Simulation summary

threefold-coordinated Ga atom with one dangling bond and three N neighbours, near the interface between SiO2 and the polar faces of GaN, 0.7 Å into the GaN from interface 1, the Ga face, (0001), of GaN against SiO2, total charge 0, reaction: Ga-H + HF → Ga-F + H2 by r²SCAN (remark: one path at one site in one model; the H2 is bound to the site; an end point may not be fully relaxed; the path dips below its end; not checked against measurements) -> relative energy of the final state (zero = neutral passivated site alone + HF gas) -0.88 eV
dangling bond on a silicon atom with two nitrogen and one oxygen nearest neighbors, in the vicinity of the Si4O5N2/Si(001) interface, 4.1 Å into the amorphous Si4O5N2 from interface 1, total charge 0, reaction: Si-H + HF → Si-F + H2 by RPBE (remark: one path at one site in one model; an end point may not be fully relaxed; the products have a lower arrangement; not checked against measurements) -> relative energy of the final state (zero = neutral passivated site alone + HF gas) -0.49 eV